CH3CCH(a) → CH3CC(a) + H(a) step on the C49-TiSi2(021) slab terminated by Si (bulk cell with a < c < b)
functional: harmonic transition-state theory on optB88-vdW//rev-vdW-DF2
remark: the same calculation in rev-vdW-DF2 missed its lab check on barriers
log10 of the forward rate constant in s⁻¹ at 200 °C: 9.1
log10 of the forward rate constant in s⁻¹ at 300 °C: 9.9
log10 of the forward rate constant in s⁻¹ at 400 °C: 10.4
300 °C reverse rate constant per site at unit coverages, log10(k/s⁻¹): 8.8
log₁₀ of the surface reaction probability per collision from the gas phase at 300 °C: 0.0

conversion of adsorbed NH3 and adsorbed chlorine into adsorbed NH2 and adsorbed HCl on Al/Ir-terminated IrAl(110)
functional: harmonic transition-state theory on optB88-vdW//rev-vdW-DF2
remark: the same calculation in rev-vdW-DF2 missed its lab check on barriers; a lower minimum lies just before the saddle
common logarithm of the rate constant of the forward reaction in s⁻¹ per site, at 200 °C and unit coverages: -1.4
common logarithm of the rate constant of the forward reaction in s⁻¹ per site, at 300 °C and unit coverages: 0.9
common logarithm of the rate constant of the forward reaction in s⁻¹ per site, at 400 °C and unit coverages: 2.5

ScHI2* → ScI2* + H* on Al/Sc-terminated Al3Sc(111)
functional: harmonic transition-state theory on RPBE//rev-vdW-DF2
log10 of the forward rate constant in s⁻¹ at 200 °C: 11.9
log10 of the forward rate constant in s⁻¹ at 300 °C: 12.1
log10 of the forward rate constant in s⁻¹ at 400 °C: 12.3
300 °C reverse rate constant per site at unit coverages, log10(k/s⁻¹): 11.1

dissociation of adsorbed Si2 into 2 adsorbed Si atoms on Al/Rh-terminated RhAl(110)
functional: harmonic transition-state theory on r²SCAN+rVV10//rev-vdW-DF2
remark: the same calculation in rev-vdW-DF2 missed its lab check on barriers; an adsorbate's atoms are at most weakly bonded to each other
log10 of the forward rate constant in s⁻¹ at 200 °C: 11.8
log10 of the forward rate constant in s⁻¹ at 300 °C: 12.0
log10 of the forward rate constant in s⁻¹ at 400 °C: 12.1

the reaction CHNH* → CNH* + H* on Si-terminated CoSi2(111)
functional: harmonic transition-state theory on rev-vdW-DF2
remark: this method missed its lab check on barriers; the barrier may be too low, as DFT didn't follow the whole path
log10 of the forward rate constant in s⁻¹ at 200 °C: 1.3
log10 of the forward rate constant in s⁻¹ at 300 °C: 3.4
log10 of the forward rate constant in s⁻¹ at 400 °C: 4.9
300 °C reverse rate constant per site at unit coverages, log10(k/s⁻¹): 4.5

the reaction CHCHCHCHCCHC* + O* → CHCCHCHCCHC* + OH* on Ru(10-11)
functional: harmonic transition-state theory on RPBE//rev-vdW-DF2
common logarithm of the rate constant of the forward reaction in s⁻¹ per site, at 200 °C and unit coverages: -0.8
common logarithm of the rate constant of the forward reaction in s⁻¹ per site, at 300 °C and unit coverages: 1.7
common logarithm of the rate constant of the forward reaction in s⁻¹ per site, at 400 °C and unit coverages: 3.4
300 °C reverse rate constant per site at unit coverages, log10(k/s⁻¹): 2.8

surface reaction CH3C(O)CHC(CH2)O* + O* ⟶ CH2C(O)CHC(CH2)O* + OH* on the Mo(321) slab
functional: harmonic transition-state theory on rev-vdW-DF2
remark: this method missed its lab check on barriers
common logarithm of the rate constant of the forward reaction in s⁻¹ per site, at 200 °C and unit coverages: -1.4
common logarithm of the rate constant of the forward reaction in s⁻¹ per site, at 300 °C and unit coverages: 1.1
common logarithm of the rate constant of the forward reaction in s⁻¹ per site, at 400 °C and unit coverages: 2.8
300 °C reverse rate constant per site at unit coverages, log10(k/s⁻¹): 4.4

Ti(CH3)2* → Ti(CH2)(CH3)* + H* on N/Ti-terminated TiN(100)
functional: harmonic transition-state theory on optB88-vdW//rev-vdW-DF2
remark: the same calculation in rev-vdW-DF2 missed its lab check on barriers; the barrier may be too low, as DFT didn't follow the whole path
log10 of the forward rate constant in s⁻¹ at 200 °C: 4.3
log10 of the forward rate constant in s⁻¹ at 300 °C: 5.9
log10 of the forward rate constant in s⁻¹ at 400 °C: 7.0

elementary step CH3CH2CH2* + * → CH3CHCH2* + H* on tetragonal WSi2(112) with Si termination
functional: harmonic transition-state theory on rev-vdW-DF2
remark: this method missed its lab check on barriers; the barrier may be too low, as DFT didn't follow the whole path
log10 of the forward rate constant in s⁻¹ at 200 °C: -3.6
log10 of the forward rate constant in s⁻¹ at 300 °C: -0.6
log10 of the forward rate constant in s⁻¹ at 400 °C: 1.5
300 °C reverse rate constant per site at unit coverages, log10(k/s⁻¹): 1.0

elementary step CCHCHCC* + * → CCHCHC* + C* on Ir(211)
functional: harmonic transition-state theory on optB88-vdW//rev-vdW-DF2
remark: the same calculation in rev-vdW-DF2 missed its lab check on barriers; the barrier may be too low, as DFT didn't follow the whole path
log10 of the forward rate constant in s⁻¹ at 200 °C: 1.9
log10 of the forward rate constant in s⁻¹ at 300 °C: 4.0
log10 of the forward rate constant in s⁻¹ at 400 °C: 5.4
300 °C reverse rate constant per site at unit coverages, log10(k/s⁻¹): 3.0

bromine transfer from adsorbed SiBr2CH3 to the Si-terminated TiSi(210) surface (b < c < a setting) to form adsorbed SiBrCH3
functional: harmonic transition-state theory on r²SCAN+rVV10//rev-vdW-DF2
remark: the same calculation in rev-vdW-DF2 missed its lab check on barriers
log10 of the forward rate constant in s⁻¹ at 200 °C: 11.7
log10 of the forward rate constant in s⁻¹ at 300 °C: 11.9
log10 of the forward rate constant in s⁻¹ at 400 °C: 12.1
300 °C reverse rate constant per site at unit coverages, log10(k/s⁻¹): 11.7

the reaction cyclo[CH(SiH)CHCHCHCH]* → (Cp)* + SiH* on Ru/Si-terminated CsCl-type RuSi(110)
functional: harmonic transition-state theory on RPBE//rev-vdW-DF2
remark: the saddle has no imaginary mode on a rigid slab
log10 of the forward rate constant in s⁻¹ at 200 °C: 5.4
log10 of the forward rate constant in s⁻¹ at 300 °C: 6.8
log10 of the forward rate constant in s⁻¹ at 400 °C: 7.7
300 °C reverse rate constant per site at unit coverages, log10(k/s⁻¹): 10.5

the reaction CH3C(CH)OH* → CH3C(C)OH* + H* on Rh(111)
functional: harmonic transition-state theory on optB88-vdW//rev-vdW-DF2
remark: the same calculation in rev-vdW-DF2 missed its lab check on barriers
log10 of the forward rate constant in s⁻¹ at 200 °C: 12.6
log10 of the forward rate constant in s⁻¹ at 300 °C: 12.8
log10 of the forward rate constant in s⁻¹ at 400 °C: 13.0
300 °C reverse rate constant per site at unit coverages, log10(k/s⁻¹): 7.1

reaction Ta((CH3)3CN)(N(CH3)2)2* → Ta(N(CH3)2)2* + (CH3)3CN* on Si-terminated TaSi2(10-12)
functional: harmonic transition-state theory on RPBE//rev-vdW-DF2
log10 of the forward rate constant in s⁻¹ at 200 °C: 0.1
log10 of the forward rate constant in s⁻¹ at 300 °C: 2.3
log10 of the forward rate constant in s⁻¹ at 400 °C: 3.9
300 °C reverse rate constant per site at unit coverages, log10(k/s⁻¹): -2.5

elementary step *ZnF + *H → *Zn + *HF over W(110)
functional: harmonic transition-state theory on optB88-vdW//rev-vdW-DF2
remark: the same calculation in rev-vdW-DF2 missed its lab check on barriers; the saddle is only one stage's, and another may be higher; DFT didn't follow the whole path
common logarithm of the rate constant of the forward reaction in s⁻¹ per site, at 200 °C and unit coverages: -2.1
common logarithm of the rate constant of the forward reaction in s⁻¹ per site, at 300 °C and unit coverages: 0.6
common logarithm of the rate constant of the forward reaction in s⁻¹ per site, at 400 °C and unit coverages: 2.6
300 °C reverse rate constant per site at unit coverages, log10(k/s⁻¹): 12.1

the reaction CH3C(O)CHC(CH2)O* → CH2C(O)CHC(CH2)O* + H* on Ni/Si-terminated NiSi(010) (axes b < a < c)
functional: harmonic transition-state theory on optB88-vdW//rev-vdW-DF2
remark: the same calculation in rev-vdW-DF2 missed its lab check on barriers
log10 of the forward rate constant in s⁻¹ at 200 °C: 3.7
log10 of the forward rate constant in s⁻¹ at 300 °C: 5.3
log10 of the forward rate constant in s⁻¹ at 400 °C: 6.4
300 °C reverse rate constant per site at unit coverages, log10(k/s⁻¹): 5.0